Relaxed structures from a DFT study of these cases:
- MoCl5 adsorbed on a full inhibitor layer of butanethiol (bound by BuSH → C4H9S* + ½ H2; 5.3 per nm²) on W(110), with half a layer of O in threefold hollows (2×1)
- the reaction [C4H9S]* + MoCl5 → Cl* + [C4H9S]MoCl4 at a full inhibitor layer of butanethiol (bound by BuSH → C4H9S* + ½ H2; 5.3 per nm²) on W(110), with half a layer of O in threefold hollows (2×1)
- the reaction MoCl5 → MoCl4* + Cl* at a full inhibitor layer of butanethiol (bound by BuSH → C4H9S* + ½ H2; 5.3 per nm²) on W(110), with half a layer of O in threefold hollows (2×1)
- MoCl5 adsorbed on a full inhibitor layer of butanethiol (bound by BuSH → C4H9S* + ½ H2; 5.3 per nm²), less one molecule per cell, on W(110), with half a layer of O in threefold hollows (2×1)
- the reaction [C4H9S]* + MoCl5 → Cl* + [C4H9S]MoCl4* at a full inhibitor layer of butanethiol (bound by BuSH → C4H9S* + ½ H2; 5.3 per nm²), less one molecule per cell, on W(110), with half a layer of O in threefold hollows (2×1)
- the reaction MoCl5 → MoCl4* + Cl* at a full inhibitor layer of butanethiol (bound by BuSH → C4H9S* + ½ H2; 5.3 per nm²), less one molecule per cell, on W(110), with half a layer of O in threefold hollows (2×1)

They can include metastable forms and reference structures, such as a clean host or a free molecule. Learned potentials proposed many of the starting structures, and made any amorphous part.

A slab (C36Cl5H81MoO12S9W96, net moment 1.8 μB), relaxed in r2SCAN+rVV10 with the first 48 atoms held:
240
Lattice="13.7798 0 0 -3.9889 12.308 0 0 0 32.5" pbc="T T F"
W 4.714 0.513 6
W 11.604 0.513 6
W 0.363 1.538 6
W 7.253 1.538 6
W 2.901 2.564 6
W 9.791 2.564 6
W 5.439 3.59 6
W 12.329 3.59 6
W 1.088 4.615 6
W 7.978 4.615 6
W 3.626 5.641 6
W 10.516 5.641 6
W -0.725 6.667 6
W 6.165 6.667 6
W 1.813 7.692 6
W 8.703 7.692 6
W -2.538 8.718 6
W 4.351 8.718 6
W 0 9.744 6
W 6.89 9.744 6
W 2.538 10.77 6
W 9.428 10.77 6
W -1.813 11.795 6
W 5.077 11.795 6
W 0 0 8.235
W 6.89 0 8.235
W 2.538 1.026 8.235
W 9.428 1.026 8.235
W 5.077 2.051 8.235
W 11.967 2.051 8.235
W 0.725 3.077 8.235
W 7.615 3.077 8.235
W 3.264 4.103 8.235
W 10.154 4.103 8.235
W -1.088 5.128 8.235
W 5.802 5.128 8.235
W 1.45 6.154 8.235
W 8.34 6.154 8.235
W 3.989 7.18 8.235
W 10.879 7.18 8.235
W -0.363 8.205 8.235
W 6.527 8.205 8.235
W 2.176 9.231 8.235
W 9.066 9.231 8.235
W -2.176 10.257 8.235
W 4.714 10.257 8.235
W 0.363 11.282 8.235
W 7.253 11.282 8.235
W 1.074 4.636 10.449
W 4.352 8.719 10.449
W 4.707 0.535 10.48
W 11.574 0.517 10.457
W 0.333 1.565 10.468
W 7.227 1.557 10.485
W 2.9 2.582 10.457
W 9.781 2.55 10.451
W 5.418 3.615 10.504
W 12.319 3.59 10.47
W 7.977 4.613 10.486
W 10.505 5.647 10.496
W 3.606 5.669 10.469
W -0.723 6.671 10.473
W 6.177 6.674 10.485
W 1.798 7.709 10.466
W 8.688 7.697 10.509
W -2.534 8.727 10.481
W 6.885 9.747 10.479
W -0.03 9.767 10.508
W 2.524 10.781 10.453
W 9.426 10.776 10.463
W -1.835 11.815 10.511
W 5.053 11.799 10.461
W 0.713 3.022 12.637
W 10.14 4.14 12.637
W 4.631 10.255 12.637
W 7.228 11.221 12.646
W 6.808 0.009 12.667
W 13.601 0.027 12.7
W 2.472 0.973 12.651
W 11.834 2.035 12.746
W 7.619 3.067 12.663
W 3.084 4.131 12.694
W 5.735 5.103 12.664
W 3.937 7.171 12.662
W 10.914 7.17 12.732
W -0.405 8.286 12.678
W 2.157 9.243 12.672
W 9.016 9.152 12.65
W 0.297 11.315 12.72
W 9.389 1.002 12.751
W 4.96 2.091 12.845
W -1.023 5.121 12.759
W 1.372 6.167 12.751
W 8.232 6.169 12.843
W 6.385 8.182 12.807
W -2.359 10.296 12.862
O 0.891 1.401 13.847
O 4.146 5.527 13.827
O 3.119 10.688 13.831
O 5.635 11.571 13.837
O -0.848 3.329 13.851
O 6.054 3.475 13.857
O 11.131 5.439 13.878
O 9.329 7.548 13.893
O 2.382 7.567 13.861
O 0.625 9.601 13.883
O 7.479 9.6 13.861
O -1.257 11.69 13.916
S 5.406 0.39 14.524
S 8.67 4.365 14.46
S -1.859 8.565 14.548
S 3.372 2.843 14.737
S 6.802 6.702 14.734
Cl 4.849 8.789 14.684
S 9.837 10.974 14.698
S 10.495 1.853 14.798
S 0.121 5.929 14.827
H 1.058 3.766 15.473
H 7.009 11.943 15.696
H 5.233 3.989 15.805
H 3.717 4.87 15.937
H 7.299 8.712 15.946
C 11.202 0.656 16.022
H 12.281 0.833 16.017
C 4.176 3.887 16.049
C 0.62 4.606 16.011
H 8.664 7.602 15.994
H -1.98 11.605 15.984
H 0.705 0.468 16.138
H 10.38 4.279 16.124
C 7.585 7.674 16.125
H -0.082 8.331 16.148
C -3.052 11.708 16.143
H 3.083 12.028 16.112
C 6.219 0.4 16.178
H 12.489 3.689 16.166
C 9.339 4.596 16.162
H 6.57 1.431 16.294
H 9.299 5.674 16.325
C -1.13 8.612 16.253
H 1.4 5.074 16.62
H -1.191 9.656 16.566
H -1.954 6.687 16.675
C -0.568 4.152 16.843
H 8.547 2.758 16.932
H 4.245 0.48 17.02
H 7.465 4.131 17.107
C -1.926 7.677 17.141
C 8.516 3.825 17.169
H 10.813 8.013 17.197
H 1.049 11.223 17.177
C 1.216 12.302 17.231
H -1.055 5.016 17.305
H 10.411 9.917 17.277
H 9.53 0.714 17.376
C 10.593 0.982 17.377
C 3.96 3.325 17.437
C -3.556 10.989 17.38
H 10.648 2.066 17.524
H 0.435 2.363 17.508
C 7.122 7.185 17.481
H 9.138 11.088 17.451
H 4.543 2.415 17.568
H 2.91 3.047 17.586
H 7.332 6.119 17.595
H 6.038 7.307 17.585
Cl 4.728 10.141 17.844
C -0.173 3.167 17.943
H 12.699 2.69 18.322
H 5.391 4.713 18.253
H 8.905 8.043 18.329
H 3.736 5.231 18.426
H 12.363 0.482 18.486
C 4.384 4.349 18.491
H -0.324 7.169 18.484
C -1.334 7.588 18.545
H 7.139 11.531 18.508
C 11.285 0.305 18.555
C 5.672 0.377 18.631
H 6.018 1.418 18.625
H 10.074 3.686 18.644
C 9.052 4.075 18.575
C 7.841 7.965 18.586
H 7.453 8.988 18.611
H -1.813 11.355 18.58
H 9.136 5.154 18.733
Cl 1.776 9.145 18.691
C -2.897 11.488 18.659
H 0.927 0.26 18.761
H 1.488 4.299 18.785
H 2.554 12.08 18.899
H -1.201 8.595 18.953
C 0.565 3.816 19.106
H 11.471 5.731 19.114
H 3.689 0.79 19.388
H 8.066 2.381 19.502
H 1.921 6.624 19.518
C 11.58 6.756 19.481
H -0.058 4.581 19.578
H 10.577 7.177 19.575
C 4.569 0.201 19.662
C 8.181 3.457 19.655
H 7.186 3.908 19.652
H 0.289 11.459 19.731
H 10.544 9.686 19.816
C 10.772 0.835 19.886
H 0.826 3.081 19.871
C 4.371 3.781 19.903
Mo 3.818 9.528 19.903
C -3.425 10.761 19.889
H 9.703 0.644 19.997
H 10.937 1.914 19.969
H 5.059 2.94 19.994
H 8.17 6.346 19.999
C 7.694 7.327 19.96
H 9.276 10.895 19.997
H 3.378 3.415 20.175
H 6.644 7.2 20.222
C 2.283 6.571 20.544
H -1.768 6.709 20.482
H 8.61 3.606 20.648
H 4.67 4.535 20.634
S 3.919 7.393 20.597
H 11.269 0.348 20.724
H 4.894 0.518 20.653
H 8.143 7.954 20.732
H 2.505 5.531 20.796
H -2.946 11.12 20.801
Cl 5.9 9.973 20.919
H 1.028 8.177 21.21
H 0.352 6.567 21.414
C 1.273 7.156 21.518
Cl 2.749 10.731 21.513
C 1.715 7.143 22.974
H 2.632 7.732 23.076
H 1.97 6.118 23.27
H 0.409 8.737 23.629
H -0.28 7.124 23.832
C 0.644 7.705 23.898
H 0.969 7.698 24.939

A slab (C36Cl5H81MoO12S9W96, net moment 2 μB), relaxed in r2SCAN+rVV10 with the first 48 atoms held:
240
Lattice="13.7798 0 0 -3.9889 12.308 0 0 0 32.5" pbc="T T F"
W 4.714 0.513 6
W 11.604 0.513 6
W 0.363 1.538 6
W 7.253 1.538 6
W 2.901 2.564 6
W 9.791 2.564 6
W 5.439 3.59 6
W 12.329 3.59 6
W 1.088 4.615 6
W 7.978 4.615 6
W 3.626 5.641 6
W 10.516 5.641 6
W -0.725 6.667 6
W 6.165 6.667 6
W 1.813 7.692 6
W 8.703 7.692 6
W -2.538 8.718 6
W 4.351 8.718 6
W 0 9.744 6
W 6.89 9.744 6
W 2.538 10.77 6
W 9.428 10.77 6
W -1.813 11.795 6
W 5.077 11.795 6
W 0 0 8.235
W 6.89 0 8.235
W 2.538 1.026 8.235
W 9.428 1.026 8.235
W 5.077 2.051 8.235
W 11.967 2.051 8.235
W 0.725 3.077 8.235
W 7.615 3.077 8.235
W 3.264 4.103 8.235
W 10.154 4.103 8.235
W -1.088 5.128 8.235
W 5.802 5.128 8.235
W 1.45 6.154 8.235
W 8.34 6.154 8.235
W 3.989 7.18 8.235
W 10.879 7.18 8.235
W -0.363 8.205 8.235
W 6.527 8.205 8.235
W 2.176 9.231 8.235
W 9.066 9.231 8.235
W -2.176 10.257 8.235
W 4.714 10.257 8.235
W 0.363 11.282 8.235
W 7.253 11.282 8.235
W 2.528 10.78 10.448
W 4.704 0.535 10.475
W 11.575 0.517 10.46
W 0.333 1.565 10.475
W 7.226 1.553 10.483
W 9.78 2.549 10.451
W 2.898 2.584 10.462
W 5.417 3.613 10.503
W 12.317 3.588 10.467
W 1.073 4.636 10.45
W 7.976 4.612 10.485
W 10.504 5.644 10.492
W 3.607 5.669 10.472
W -0.725 6.673 10.472
W 6.174 6.675 10.485
W 1.799 7.706 10.468
W 8.688 7.695 10.504
W -2.535 8.729 10.481
W 4.353 8.716 10.452
W 6.884 9.748 10.477
W -0.03 9.77 10.509
W 9.428 10.778 10.466
W -1.836 11.819 10.513
W 5.051 11.801 10.459
W 0.706 3.033 12.64
W 10.137 4.137 12.639
W 9.014 9.151 12.637
W 4.63 10.261 12.635
W 7.228 11.224 12.643
W 6.779 0.002 12.678
W 13.607 0.022 12.718
W 2.479 0.981 12.669
W 9.381 0.998 12.747
W 11.83 2.034 12.747
W 7.614 3.066 12.66
W 3.08 4.152 12.696
W -1.036 5.122 12.75
W 5.733 5.106 12.665
W 3.942 7.172 12.678
W 10.905 7.172 12.727
W -0.406 8.285 12.679
W 2.156 9.243 12.667
W 0.297 11.305 12.697
W 4.976 2.069 12.819
W 1.374 6.172 12.754
W 8.228 6.161 12.837
W 6.392 8.186 12.802
W -2.376 10.296 12.88
O 0.879 1.414 13.842
O 6.041 3.472 13.84
O 4.15 5.517 13.845
O 3.11 10.684 13.83
O 5.633 11.577 13.837
O -0.857 3.339 13.853
O 11.12 5.438 13.874
O 9.319 7.547 13.884
O 2.381 7.572 13.861
O 0.618 9.613 13.873
O 7.499 9.614 13.862
O -1.233 11.683 13.909
S 8.665 4.352 14.468
S -1.879 8.557 14.522
S 5.441 0.427 14.613
S 3.364 2.767 14.679
S 6.804 6.693 14.729
Cl 4.873 8.812 14.651
S 10.481 1.852 14.789
S 0.083 5.97 14.801
S 9.881 11.035 14.785
H 0.952 3.784 15.429
H 7.171 11.956 15.61
H 7.798 8.643 15.684
H 4.589 4.525 15.777
H 7.171 1.455 15.912
H -1.868 11.693 15.939
H 0.908 0.65 15.976
C 11.127 0.653 16.032
H 5.329 2.945 16.046
C 0.603 4.66 15.975
H 3.263 11.979 15.967
C 6.593 0.538 16.064
C 4.386 3.49 16.052
H 8.706 7.204 16.106
C 7.706 7.625 16.062
C -2.925 11.886 16.115
H 12.148 0.988 16.239
H 10.24 3.956 16.213
C 9.35 4.58 16.166
H 9.658 5.625 16.19
H -0.277 8.265 16.269
C -1.299 8.643 16.273
H 12.392 3.96 16.361
H 1.442 5.115 16.503
H -1.285 9.709 16.508
C -0.521 4.313 16.93
H -2.176 6.792 16.888
Cl 3.529 6.763 16.851
H 7.372 4.718 17.018
H 10.519 8.172 17.013
H 9.282 0.261 17.062
H 8.141 3.151 17.21
C 8.33 4.23 17.228
C -2.228 7.848 17.174
C 10.249 0.724 17.276
H 6.015 8.035 17.331
C 5.8 0.512 17.356
H 5.062 1.314 17.364
H 0.069 2.298 17.41
C 3.672 3.39 17.383
H 2.795 4.036 17.388
C 7.019 7.62 17.409
H 1.26 11.88 17.41
H 10.051 1.774 17.526
H -0.818 5.213 17.478
H 10.428 10.31 17.526
C -3.384 11.403 17.476
H 3.316 2.368 17.562
H 9.35 11.677 17.636
H 6.922 6.609 17.816
Cl 4.303 9.833 17.82
C -0.082 3.25 17.935
H 7.972 9.478 17.89
H 4.961 4.838 18.292
C 7.866 8.486 18.344
H 7.042 11.289 18.261
H 0.887 3.533 18.356
H 8.878 8.073 18.387
C 10.901 0.045 18.477
H 1.515 0.768 18.488
H 7.321 1.541 18.482
H 5.488 3.181 18.522
C 4.604 3.826 18.51
H -1.49 11.624 18.482
H 3.425 12.098 18.549
H 11.9 0.468 18.612
C 6.718 0.63 18.569
C 8.859 4.659 18.594
H 9.074 5.731 18.557
C -1.808 8.025 18.633
Mo 2.793 8.118 18.563
Cl 1.1 9.665 18.605
C -2.52 11.986 18.594
H 11.705 2.833 18.69
H -0.74 7.83 18.701
H 9.822 4.167 18.774
H -1.94 9.073 18.919
C 12.698 3.084 19.069
Cl 1.248 6.346 19.103
H 11.376 6.067 19.337
H -1.163 4.013 19.639
H 6.967 4.909 19.626
C 11.27 7.114 19.629
H 10.205 7.331 19.731
C 7.305 8.618 19.75
H 6.34 9.124 19.736
H 5.178 11.972 19.722
C 10.112 0.206 19.769
H 12.999 2.295 19.762
H 7.683 3.31 19.832
C 7.911 4.375 19.751
C 5.965 0.632 19.892
C 3.912 3.813 19.865
H 3.092 4.533 19.878
H 9.894 1.26 19.969
H 5.273 1.474 19.963
C -3.052 11.629 19.977
H 1.401 12.02 20.009
H 3.495 2.826 20.087
H -3.116 10.546 20.109
H 9.724 12.036 20.126
H 7.159 7.638 20.211
H 7.983 9.192 20.387
H -2.055 7.225 20.616
S 3.804 8.034 20.57
H 6.687 12.122 20.618
H 6.659 0.699 20.734
H 4.607 4.07 20.669
H 8.353 4.695 20.696
H -2.408 12.023 20.766
H 0.808 8.048 21.159
H -0.254 10.28 21.543
H 2.485 6.305 21.599
H 2.231 10.076 21.616
C 2.701 7.34 21.863
C 1.419 8.138 22.061
C 1.617 9.611 22.393
C 0.289 10.349 22.491
H 0.432 11.407 22.717
H 3.321 7.357 22.764
H 0.855 7.652 22.867
H 2.176 9.709 23.331
H -0.348 9.922 23.27

A slab (C36H81O12S9W96), relaxed in r2SCAN+rVV10 with the first 48 atoms held:
234
Lattice="13.7798 0 0 -3.9889 12.308 0 0 0 27.5" pbc="T T F"
W 4.714 0.513 6
W 11.604 0.513 6
W 0.363 1.538 6
W 7.253 1.538 6
W 2.901 2.564 6
W 9.791 2.564 6
W 5.439 3.59 6
W 12.329 3.59 6
W 1.088 4.615 6
W 7.978 4.615 6
W 3.626 5.641 6
W 10.516 5.641 6
W -0.725 6.667 6
W 6.165 6.667 6
W 1.813 7.692 6
W 8.703 7.692 6
W -2.538 8.718 6
W 4.351 8.718 6
W 0 9.744 6
W 6.89 9.744 6
W 2.538 10.77 6
W 9.428 10.77 6
W -1.813 11.795 6
W 5.077 11.795 6
W 0 0 8.235
W 6.89 0 8.235
W 2.538 1.026 8.235
W 9.428 1.026 8.235
W 5.077 2.051 8.235
W 11.967 2.051 8.235
W 0.725 3.077 8.235
W 7.615 3.077 8.235
W 3.264 4.103 8.235
W 10.154 4.103 8.235
W -1.088 5.128 8.235
W 5.802 5.128 8.235
W 1.45 6.154 8.235
W 8.34 6.154 8.235
W 3.989 7.18 8.235
W 10.879 7.18 8.235
W -0.363 8.205 8.235
W 6.527 8.205 8.235
W 2.176 9.231 8.235
W 9.066 9.231 8.235
W -2.176 10.257 8.235
W 4.714 10.257 8.235
W 0.363 11.282 8.235
W 7.253 11.282 8.235
W 4.345 8.715 10.423
W 6.894 9.763 10.445
W 4.705 0.525 10.482
W 11.577 0.527 10.455
W 7.227 1.547 10.494
W 0.339 1.567 10.474
W 2.898 2.577 10.465
W 9.78 2.554 10.462
W 5.419 3.602 10.497
W 12.312 3.595 10.482
W 1.07 4.639 10.452
W 7.978 4.617 10.492
W 3.605 5.666 10.469
W 10.497 5.651 10.517
W -0.726 6.671 10.481
W 6.17 6.671 10.457
W 1.799 7.704 10.471
W 8.693 7.702 10.506
W -2.539 8.726 10.488
W -0.032 9.761 10.513
W 2.522 10.773 10.453
W 9.432 10.781 10.466
W -1.83 11.813 10.519
W 5.055 11.795 10.462
W 0.701 3.038 12.642
W 5.739 5.085 12.641
W 3.985 7.152 12.648
W 4.676 10.245 12.595
W 7.242 11.245 12.641
W 13.612 0.038 12.701
W 2.492 0.984 12.699
W 9.376 0.999 12.745
W 11.828 2.051 12.742
W 7.62 3.07 12.66
W 3.081 4.138 12.686
W 10.102 4.164 12.679
W 10.888 7.178 12.746
W 6.368 8.237 12.687
W -0.401 8.287 12.687
W 9.003 9.15 12.655
W 2.203 9.21 12.683
W 0.319 11.278 12.726
W 2.821 12.273 12.669
W 5.003 2.034 12.801
W -1.03 5.133 12.772
W 1.385 6.178 12.757
W 8.171 6.203 12.851
W -2.362 10.295 12.872
O 0.863 1.411 13.845
O 6.04 3.461 13.829
O 4.159 5.491 13.829
O 7.435 9.618 13.839
O 5.649 11.536 13.839
O -0.86 3.342 13.866
O 11.119 5.452 13.893
O 2.488 7.569 13.892
O 9.291 7.559 13.919
O 0.654 9.58 13.892
O 3.222 10.576 13.868
O -1.234 11.667 13.924
S 8.603 4.454 14.514
S 5.462 0.35 14.593
S 3.364 2.68 14.601
S -1.857 8.579 14.56
S 6.562 6.914 14.711
S 9.843 11.011 14.737
S 10.442 1.922 14.769
S 0.146 5.965 14.823
H 0.837 3.714 15.422
H 7.603 0.015 15.661
H 8.007 8.582 15.736
H 7.012 12.044 15.693
H 5.357 3.174 15.879
H -1.952 11.731 15.934
H 0.743 0.603 16.029
C 11.125 0.766 16.033
C 0.743 4.654 15.966
C 6.6 0.189 16.051
H 12.192 0.992 16.112
C 4.296 3.186 16.127
H 9.654 5.82 16.137
C 7.408 7.759 16.12
H -0.011 8.466 16.092
C -3.02 11.845 16.113
H 10.264 4.156 16.218
C 9.363 4.767 16.169
C -1.054 8.758 16.218
H 3.992 4.217 16.339
H 1.726 4.983 16.322
H -1.106 9.826 16.441
H 2.197 10.422 16.379
H 6.559 1.159 16.553
H 8.07 7.01 16.553
H 5.821 9.075 16.734
H -1.251 4.435 16.751
H 4.036 1.208 16.949
H -1.747 6.86 16.914
C 2.135 11.362 16.935
H 7.394 4.927 17.033
C -0.224 4.517 17.128
C 6.362 8.206 17.128
H 9.331 0.792 17.217
C -1.792 7.907 17.23
H 10.925 8.178 17.248
H 1.08 11.51 17.196
C 10.391 1.041 17.338
C 3.935 2.253 17.266
H 8.16 3.366 17.262
C 8.355 4.445 17.255
H 5.618 7.418 17.29
H -0.04 2.394 17.383
H 10.481 10.173 17.438
C -3.466 11.255 17.435
H 2.881 2.391 17.529
H 10.43 2.115 17.558
H 9.236 11.391 17.559
H -0.168 5.419 17.748
H 4.014 11.098 17.94
C 0.105 3.3 17.985
H 5.86 2.361 18.228
H 1.167 3.334 18.246
C 2.968 11.28 18.21
H 7.776 9.322 18.327
H 6.969 11.508 18.301
S 3.272 5.969 18.37
C 10.968 0.273 18.521
C 4.806 2.513 18.492
C 7.014 8.544 18.468
H -1.648 11.719 18.489
H 12.018 0.556 18.647
H 1.122 0.66 18.597
C 8.844 4.901 18.627
H 9.125 5.96 18.569
H -0.142 7.737 18.6
C -1.191 8.055 18.624
C -2.726 11.881 18.613
H 2.538 9.201 18.67
H 2.941 12.251 18.719
H 4.711 3.567 18.768
H 7.548 7.657 18.83
H 9.762 4.361 18.889
H -1.181 9.116 18.905
H 11.979 3.227 19.021
C 2.474 10.186 19.143
H 5.479 9.889 19.201
C -0.732 3.234 19.254
H 4.538 0.556 19.401
H -1.98 6.19 19.394
H 1.43 10.359 19.424
H 6.865 5.244 19.453
C 5.991 8.974 19.51
H 5.229 8.201 19.637
H 9.168 0.22 19.728
C 4.434 1.613 19.662
H 2.425 4.173 19.735
C 7.785 4.708 19.707
C -1.965 7.251 19.659
H 10.776 7.589 19.719
C 10.208 0.544 19.812
H -0.514 2.337 19.839
H 7.527 3.65 19.818
H -0.536 4.101 19.889
C 2.809 5.178 19.942
C -3.188 11.316 19.95
H 10.208 1.612 20.047
H 3.395 1.777 19.963
H -3.033 10.235 19.993
H 0.933 6.211 20.078
H 3.062 10.15 20.062
H 9.526 11.501 20.104
H 5.065 1.805 20.532
H 2.887 7.777 20.528
H 6.46 9.165 20.478
H 3.71 5.042 20.553
H 10.654 0.015 20.656
H 8.135 5.071 20.675
C 1.776 5.972 20.739
H -1.524 7.341 20.652
H -2.645 11.765 20.784
H 0.586 8.504 21.137
C 2.346 7.257 21.324
H 1.378 5.344 21.55
C 1.282 8.172 21.913
H 3.088 7.001 22.089
H 1.722 9.064 22.364
H 0.698 7.662 22.686

A slab (C36H81O12S9W96), relaxed in r2SCAN+rVV10 with the first 48 atoms held:
234
Lattice="13.7798 0 0 -3.9889 12.308 0 0 0 27.5" pbc="T T F"
W 4.714 0.513 6
W 11.604 0.513 6
W 0.363 1.538 6
W 7.253 1.538 6
W 2.901 2.564 6
W 9.791 2.564 6
W 5.439 3.59 6
W 12.329 3.59 6
W 1.088 4.615 6
W 7.978 4.615 6
W 3.626 5.641 6
W 10.516 5.641 6
W -0.725 6.667 6
W 6.165 6.667 6
W 1.813 7.692 6
W 8.703 7.692 6
W -2.538 8.718 6
W 4.351 8.718 6
W 0 9.744 6
W 6.89 9.744 6
W 2.538 10.77 6
W 9.428 10.77 6
W -1.813 11.795 6
W 5.077 11.795 6
W 0 0 8.235
W 6.89 0 8.235
W 2.538 1.026 8.235
W 9.428 1.026 8.235
W 5.077 2.051 8.235
W 11.967 2.051 8.235
W 0.725 3.077 8.235
W 7.615 3.077 8.235
W 3.264 4.103 8.235
W 10.154 4.103 8.235
W -1.088 5.128 8.235
W 5.802 5.128 8.235
W 1.45 6.154 8.235
W 8.34 6.154 8.235
W 3.989 7.18 8.235
W 10.879 7.18 8.235
W -0.363 8.205 8.235
W 6.527 8.205 8.235
W 2.176 9.231 8.235
W 9.066 9.231 8.235
W -2.176 10.257 8.235
W 4.714 10.257 8.235
W 0.363 11.282 8.235
W 7.253 11.282 8.235
W 11.591 0.528 10.446
W 1.076 4.634 10.445
W 4.339 8.734 10.445
W 4.718 0.52 10.479
W 0.342 1.562 10.46
W 7.233 1.551 10.515
W 2.904 2.57 10.454
W 9.794 2.564 10.466
W 5.428 3.597 10.502
W 12.316 3.598 10.473
W 7.98 4.622 10.479
W 3.606 5.666 10.464
W 10.496 5.654 10.513
W -0.723 6.668 10.464
W 6.167 6.673 10.454
W 1.801 7.7 10.473
W 8.691 7.699 10.5
W -2.534 8.726 10.479
W -0.02 9.756 10.515
W 6.871 9.769 10.46
W 2.541 10.769 10.466
W 9.433 10.775 10.454
W -1.824 11.802 10.502
W 5.065 11.802 10.472
W 2.486 0.936 12.632
W 0.731 3.033 12.619
W 5.751 5.04 12.639
W 3.995 7.135 12.629
W 9.018 9.141 12.633
W 7.262 11.229 12.628
W 13.625 0.011 12.692
W 6.844 0.051 12.678
W 11.891 2.057 12.732
W 7.633 3.06 12.72
W 3.109 4.119 12.692
W 10.097 4.151 12.681
W -1.025 5.124 12.749
W 1.369 6.176 12.733
W 10.894 7.162 12.714
W 6.372 8.231 12.686
W -0.413 8.258 12.682
W 4.643 10.267 12.731
W 0.379 11.269 12.723
W 9.494 1.018 12.756
W 8.16 6.179 12.848
W 2.239 9.228 12.755
W 4.89 2.085 12.859
W -2.36 10.293 12.868
O 0.927 1.419 13.819
O 4.179 5.511 13.828
O 7.465 9.61 13.838
O 7.861 1.348 13.877
O -0.81 3.369 13.857
O 6.044 3.446 13.887
O 11.123 5.449 13.868
O 2.463 7.473 13.871
O 9.303 7.545 13.879
O 0.608 9.553 13.877
O 5.732 11.566 13.867
O -1.21 11.654 13.894
S 5.379 0.373 14.54
S 8.644 4.478 14.573
S -1.875 8.579 14.56
S 6.595 6.911 14.718
S 10.615 1.885 14.818
S 3.37 2.825 14.761
S 0.106 6.001 14.825
S 3.366 10.122 14.809
S 9.891 11.065 14.78
H 0.866 3.763 15.304
H 7.6 12.047 15.437
H 4.032 7.891 15.535
H 0.525 0.824 15.892
H 5.359 3.574 15.935
C 0.839 4.684 15.878
H 4.118 4.805 15.911
H 8.584 7.664 15.883
H -1.999 12.171 15.852
C 11.201 0.592 15.99
H 10.559 4.422 16.016
H 7.266 8.815 16.017
C 3.959 8.865 16.018
C 4.292 3.741 16.084
H 1.866 5 16.075
C 7.516 7.754 16.082
C -3.068 12.129 16.06
H 7.138 0.261 16.163
C 6.113 0.628 16.212
C 9.52 4.702 16.189
H -0.087 8.49 16.154
C -1.086 8.924 16.194
H -1.002 10.013 16.238
H 4.961 9.186 16.319
H 6.128 1.71 16.362
H 9.47 5.77 16.408
H 5.318 11.983 16.362
H 12.033 1.058 16.528
H 2.012 8.525 16.845
C 10.103 0.153 16.943
H 8.801 2.813 16.874
H -1.014 4.483 16.95
H 1.283 11.139 17.012
H 4.224 0.226 17.159
C 8.845 3.844 17.239
C 0.061 4.487 17.166
H -1.987 7.261 17.213
H 10.798 8.706 17.174
C 3.003 8.83 17.199
C 1.28 12.21 17.24
H 7.214 6.039 17.338
C -1.952 8.354 17.303
H 9.665 1.02 17.449
H 7.806 4.163 17.376
C 7.102 7.126 17.396
C 3.819 3.299 17.456
H 7.096 10.628 17.476
H 9.355 11.345 17.543
C -3.376 11.646 17.464
H 3.906 2.213 17.557
H 0.298 3.487 17.554
H 2.755 3.527 17.582
H 6.037 7.301 17.571
H 2.889 9.841 17.609
H -2.785 10.76 17.7
H 0.205 6.522 17.816
H 3.457 6.863 17.93
C 6.651 11.488 17.991
C 0.388 5.523 18.229
H 1.928 0.803 18.343
H 0.246 1.284 18.299
C 3.467 7.892 18.308
H 10.6 3.506 18.433
H 4.61 5.056 18.426
H 1.463 5.48 18.442
H 8.979 7.435 18.384
H 4.756 10.54 18.436
C 0.906 0.43 18.491
H 5.672 3.668 18.483
H 7.466 11.969 18.544
C 9.583 3.891 18.574
C 4.621 3.97 18.569
C 7.921 7.647 18.57
H 4.508 8.119 18.559
H 7.838 8.739 18.621
C 5.782 0.142 18.656
C -1.441 8.755 18.686
H -1.223 9.829 18.694
H 2.828 12.096 18.727
H 5.818 1.221 18.85
H 9.693 4.934 18.895
H -0.484 8.26 18.879
C 5.585 11.014 18.967
H 8.739 2.05 19.345
H -1.476 5.384 19.321
H 1.567 7.841 19.356
C -0.401 5.321 19.512
H 0.906 10.681 19.538
H 5.177 11.851 19.539
C 2.625 8.006 19.57
C 8.867 3.09 19.654
H 10.422 8.995 19.663
H 5.983 10.287 19.679
C 0.933 11.761 19.706
H -0.097 12.126 19.667
H 7.87 3.495 19.848
H 11.091 7.369 19.801
C -2.432 8.431 19.796
H -0.203 4.331 19.935
H 7.576 5.937 19.854
C 7.494 7.026 19.893
C -3.259 12.26 19.926
C 4.089 3.623 19.953
H 2.723 9.003 20.009
H 4.105 2.542 20.12
H 3.053 3.956 20.064
H 6.451 7.266 20.119
H 9.508 11.885 20.093
H -2.568 11.445 20.156
H -0.151 6.065 20.271
H 2.929 7.277 20.324
H 0.912 0.756 20.642
H 9.42 3.097 20.595
H 4.679 4.092 20.742
H 8.109 7.379 20.723
H 1.311 11.934 20.715
H -2.026 8.679 20.779
